HSE06 on r²SCAN geometries gives a Ga atom (bonded to 5 O; 3.78 Å from the defect) at an O vacancy (charge 0; the missing O was bonded to 2 Ga and 1 Zn; nearest metals Ga at 1.6 Å, Ga at 1.7 Å, Zn at 2.6 Å, Ga at 3.0 Å and Ga at 3.3 Å) in amorphous Ga-Zn oxide (Ga:Zn = 5:1) (remark: such values missed their lab check; a learned potential made the glass) a quadrupole coupling C_Q of ⁷¹Ga of 19.5 MHz.
HSE06 on r²SCAN geometries gives a Ga atom (neighbours O at 1.79, 1.89 and 1.90 Å; H at 1.53 Å; nearest metal Ga at 3.06 Å; 1.53 Å from the defect) at interstitial H (charge -1; as H on metal; nearest metals Ga at 1.5 Å, Ga at 1.9 Å, Ga at 2.8 Å, In at 3.0 Å and Ga at 3.1 Å) in amorphous In-Ga-O with In:Ga = 1:2 (remark: such values missed their lab check; a learned potential made the glass; usually not the lowest form at this charge) a quadrupole coupling C_Q of ⁷¹Ga of -32.5 MHz and a field-gradient asymmetry η of 0.35.
HSE06 on r²SCAN geometries gives a Ga atom (bonded to 5 O at 1.85 to 2.18 Å) in amorphous In-Ga-O with In:Ga = 2:1 (pristine structure from quench run 5) (remark: such values missed their lab check; a learned potential made the glass) a quadrupole coupling C_Q of ⁷¹Ga of 20.3 MHz.
HSE06 on r²SCAN geometries gives a Ga atom (bonded to 5 O; to 6 O without the defect; 3.73 Å from the defect) at interstitial H (charge -1; as a hydroxyl; nearest metals Zn at 2.3 Å, Zn at 2.4 Å, Zn at 2.6 Å, Ga at 2.8 Å and Ga at 3.5 Å) in non-crystalline In–Ga–Zn oxide with [In]:[Ga]:[Zn] = 1:2:1 (remark: such values missed their lab check; a learned potential made the glass; metals trap two of the electrons, and in HSE06 such forms are almost never as stable as charge +1; includes a lasting rearrangement of the glass) a quadrupole coupling C_Q of ⁷¹Ga of 15.1 MHz.
LAK on r²SCAN geometries gives a Ga atom (bonded to 4 O; 3.68 Å from the defect) at interstitial H (charge -1; as H on metal; nearest metals Ga at 1.6 Å, Ga at 1.8 Å, Ga at 2.8 Å, Ga at 2.8 Å and Ga at 3.0 Å) in amorphous Ga2O3 (remark: such values missed their lab check; a learned potential made the glass; usually not the lowest form at this charge; includes a lasting rearrangement of the glass; the sign means little, as η is near 1) a quadrupole coupling C_Q of ⁷¹Ga of 22.7 MHz.
DFT (r2SCAN) gives a Ga atom (neighbours O at 1.76, 1.82, 1.85 and 1.88 Å; nearest metal Ga at 3.05 Å; 2.88 Å from the defect) at an O vacancy (charge +2; the missing O was bonded to 2 Ga; nearest metals Ga at 2.7 Å, Ga at 2.7 Å, Ga at 2.9 Å, Ga at 2.9 Å and Ga at 3.4 Å) in amorphous In-Ga-O with In:Ga = 1:5 (remark: such values missed their lab check; a learned potential made the glass; includes a lasting rearrangement of the glass; the sign means little, as η is near 1) a quadrupole coupling C_Q of ⁷¹Ga of -17.7 MHz and a field-gradient asymmetry η of 0.99.
DFT (r2SCAN) gives a Ga atom (bonded to 5 O at 1.85 to 2.01 Å) in amorphous Ga-Zn-O with Ga:Zn = 2:1 (pristine structure from quench run 6) (remark: such values missed their lab check; a learned potential made the glass) a quadrupole coupling C_Q of ⁷¹Ga of -9.3 MHz and a field-gradient asymmetry η of 0.65.
DFT (r2SCAN) gives a Ga atom (bonded to 4 O; 2.78 Å from the defect) at an O vacancy holding one H (charge -1; as H on metal; the missing O was bonded to 1 In, 2 Ga and 1 Zn; nearest metals Zn at 2.1 Å, In at 2.2 Å, Ga at 2.2 Å, Ga at 2.8 Å and Zn at 3.1 Å) in non-crystalline In–Ga–Zn oxide with [In]:[Ga]:[Zn] = 1:4:1 (remark: such values missed their lab check; a learned potential made the glass; it may ionize in a larger cell; metals trap two of the electrons, and in HSE06 such forms are almost never as stable as charge +1) a quadrupole coupling C_Q of ⁷¹Ga of 17.5 MHz and a field-gradient asymmetry η of 0.45.